Computed values

According to r2SCAN+D3(BJ), BiScSb2Te6 (R3m) has a harmonic mean of the directional hole effective masses of 0.281 mₑ.